Simulation summary

## Ti2Ru2Rh4B in Imm2
r2SCAN meta-GGA results
density: 9.95 g/cm³
energy above competing phases: 33 meV/atom
cohesive energy: 6.16 eV/atom
states at Fermi level: 0.49 per eV per atom

## Lu2NiPt in Amm2
r2SCAN meta-GGA results
density: 12.71 g/cm³
energy above competing phases: 3 meV/atom
cohesive energy: 5.66 eV/atom
states at Fermi level: 0.63 per eV per atom

## Tl2ZnBr4 in Pnma
r²SCAN+rVV10 results
density: 5.86 g/cm³
energy above competing phases: 11 meV/atom
cohesive energy: 2.75 eV/atom

## GaGeTe in P-3m1
r²SCAN+rVV10 results
density: 5.41 g/cm³
energy above competing phases: 0 meV/atom
cohesive energy: 3.48 eV/atom
lab value: GaGeTe (rhombohedral, R-3m): density 5.46 g/cm³ (calculated from lattice parameters, X-ray)

## LaVF$_6$ in R-3, No. 148
r²SCAN+rVV10 results
density: 5.37 g/cm³
energy above competing phases: 52 meV/atom
cohesive energy: 5.69 eV/atom

## MnHg in Pnma, No. 62
DFT (PBE) results
density: 11.67 g/cm³
energy above competing phases: 351 meV/atom
cohesive energy: 1.69 eV/atom
states at Fermi level: 0.54 per eV per atom

## Zr2Ir2Si in C2/c
DFT (PBE) results
density: 11.36 g/cm³
cohesive energy: 7.25 eV/atom
states at Fermi level: 0.59 per eV per atom

## Ba3Ag3Sb2As in R32
r2SCAN meta-GGA results
density: 6.33 g/cm³
energy above competing phases: 37 meV/atom
cohesive energy: 3.42 eV/atom

## ZrCl in R-3m, No. 166
rev-vdW-DF2 results
density: 4.68 g/cm³
energy above competing phases: -32 meV/atom
states at Fermi level: 0.27 per eV per atom

## RbAu$_3$Tl$_5$ in P6/mmm, No. 191
r2SCAN meta-GGA results
density: 10.69 g/cm³
energy above competing phases: 74 meV/atom
cohesive energy: 2.45 eV/atom
states at Fermi level: 0.31 per eV per atom

## Na$_2$Pd$_2$PtS$_4$ in Immm, No. 71
r²SCAN+rVV10 results
density: 5.89 g/cm³
cohesive energy: 4.06 eV/atom

## AgTi$_3$S$_6$ in P-31c, No. 163
r2SCAN meta-GGA results
density: 3.76 g/cm³
energy above competing phases: 1 meV/atom
cohesive energy: 4.82 eV/atom
states at Fermi level: 0.41 per eV per atom

## Mn$_2$Ni$_3$P$_3$ in I4/mmm, No. 139
r²SCAN+rVV10 results
density: 6.15 g/cm³
energy above competing phases: 48 meV/atom
cohesive energy: 4.61 eV/atom
states at Fermi level: 0.41 per eV per atom

## Cs$_2$HgI$_4$ in P2$_1$/m, No. 11
DFT (PBE) results
density: 4.27 g/cm³
energy above competing phases: -8 meV/atom
cohesive energy: 2.05 eV/atom

## PCl$_4$ in Cm, No. 8
r²SCAN+D4 results
density: 1.95 g/cm³
energy above competing phases: 47 meV/atom

## CuNiF4 in I41md
r²SCAN+U results
density: 4.94 g/cm³
energy above competing phases: 18 meV/atom

## Pb$_7$Hg$_3$S$_{10}$ in R3m, No. 160
r²SCAN+rVV10 results
density: 7.43 g/cm³
energy above competing phases: 38 meV/atom
cohesive energy: 3.24 eV/atom

## TlLaF$_6$ in C2/m, No. 12
r2SCAN meta-GGA results
density: 7.30 g/cm³
cohesive energy: 4.64 eV/atom

## Gd2LuRhS6 in P21/c
r2SCAN meta-GGA results
density: 6.26 g/cm³
energy above competing phases: 67 meV/atom
cohesive energy: 5.40 eV/atom

## LiVS$_2$ in R-3m, No. 166
r2SCAN meta-GGA results
density: 3.19 g/cm³
cohesive energy: 4.39 eV/atom

## Ca$_3$Mn$_3$SnGe$_2$ in P4/nmm, No. 129
DFT (PBE) results
density: 4.56 g/cm³
energy above competing phases: 84 meV/atom
cohesive energy: 3.48 eV/atom
states at Fermi level: 0.11 per eV per atom

## CsCl-type TlBr
r²SCAN+rVV10 results
density: 7.68 g/cm³
energy above competing phases: -204 meV/atom
cohesive energy: 2.87 eV/atom
lab value: density 7.453 g/cm³ (CsCl type, powder, 301 K, X-ray diffraction), cohesive energy 2.4 eV per atom

## GaNbO$_4$ in P2$_1$2$_1$2, No. 18
r2SCAN meta-GGA results
density: 5.84 g/cm³
cohesive energy: 5.94 eV/atom

## LaTlIn in P6$_3$/mmc, No. 194, without spin polarization
r2SCAN meta-GGA results
density: 8.78 g/cm³
cohesive energy: 3.32 eV/atom
states at Fermi level: 0.667 per eV per atom